First-principles data

r2SCAN run on monoclinic Rb2TeO2F4 [C2/m, monoclinic] finished: electron effective mass = 0.82 m_e
PET-OMat-S+D3(BJ) (machine-learned potential) run on monoclinic MgCdSe2 [Cm, monoclinic] finished: volume = 27.2 Å³/atom
LDA run on orthorhombic SiS2 [Ibam], Cu substituting for Si, 1 in 12 (remark: doubtful: it includes the strain energy of another functional's geometry) finished: substitution energy = 3.90 eV
PET-OMat-S (machine-learned potential) run on rhombohedral Mn2ZnC [R-3m, rhombohedral], (11-20) surface plane, 8.4 Å film finished: surface energy = 2.01 J/m2
r2SCAN run on orthorhombic AgHgSBr [Pmma, orthorhombic], substitutional tellurium impurity at the sulfur site, 1 in 8 finished: lattice constant a = 9.637 Å, lattice constant b = 4.717 Å, lattice constant c = 9.734 Å, mean distance from the doped site to its 4 nearest neighbours = 2.710 Å, change in volume per atom = 1.761 %
r2SCAN run on tetragonal Zr2GaSb3 [P-4m2, tetragonal], substitutional lead impurity at the gallium site, 1 in 4 finished: lattice constant a = 3.975 Å, lattice constant c = 8.788 Å, mean distance from the doped site to its 8 nearest neighbours = 3.001 Å, change in volume per atom = 2.425 %
HSE06 run on monoclinic SnPtS3Se [C2/m, monoclinic], neutral platinum-on-tin antisite (next to 4 S and 2 Se), 48-atom cell, from the pure elements finished: formation energy = -0.24 eV
TASK run on monoclinic HfPt3S8 [C2/m, monoclinic] (remark: doubtful: differences from other cells or methods may come from unequal k-meshes, smearings or other settings) finished: electron effective mass = 0.47 m_e
HSE06 run on Y2TeSe [P63/mmc] finished: density of states within about 0.4 eV of the Fermi level = 0.291 states/eV per atom
SCAN+rVV10 run on tetragonal BeCu2Br4 [I-42m, tetragonal], (100) surface plane, 5.6 Å film (remark: doubtful: it includes the strain energy of another functional's geometry) finished: surface energy = 0.22 J/m2
r2SCAN run on B20 manganese monosilicide, (001) surface plane, 8.9 Å film (remark: doubtful: it includes the strain energy of another functional's geometry) finished: surface energy = 1.83 J/m2
HSE06 run on SrPbTi6O14 [Pm] (remark: doubtful: it includes the strain energy of another functional's geometry) finished: energy of mixing from PbTi3O7 and SrTi3O7 in the P21/m structure = -0.912 meV/atom
r2SCAN run on triclinic Ca2AlGeP [P-1, triclinic], substitutional indium impurity at the aluminum site, 1 in 6 finished: substitution energy = 0.54 eV
HSE06 run on hexagonal Mg14YSn [P-6m2, hexagonal], neutral magnesium vacancy (next to 12 Mg), 32-atom cell, from the pure elements (remark: doubtful: it includes the strain energy of another functional's geometry) finished: formation energy = 1.14 eV
r²SCAN+D3(BJ) run on hexagonal Ga3AlSe4 [P6_3mc, hexagonal], neutral selenium vacancy (site 2 of 4), 48-atom cell finished: computed widest gap near the Fermi level = 0.762 eV, computed gap between filled and empty levels = 0.762 eV
r2SCAN run on trigonal Nb10Ga6C [P-31m, trigonal], substitutional vanadium impurity at the niobium site (site 1 of 3), 1 in 30 finished: lattice constant a = 7.733 Å, lattice constant c = 5.247 Å, mean distance from the doped site to its 8 nearest neighbours = 2.633 Å, change in volume per atom = -0.703 %